DFT results

Q: What does r2SCAN+rVV10 give for P2RbS7V in C2, monoclinic (temperature: 300 K)?
A: The a-axis κph within one 100 nm crystallite is 1.2 W/(m K), the κL along b in a single 100 nm grain is 0.68 W/(m K) and the c-axis lattice thermal conductivity of a single 100 nm grain is 0.42 W/(m K).

Q: What does DFT-r2SCAN give for the copper zinc gallium selenide CuZnGaSe3 in Cm, monoclinic (temperature: 600 K)?
A: The a-axis κph within one 100 nm crystallite is 2.1 W/(m K), the κL along b in a single 100 nm grain is 2.4 W/(m K) and the c-axis lattice thermal conductivity of a single 100 nm grain is 1.9 W/(m K).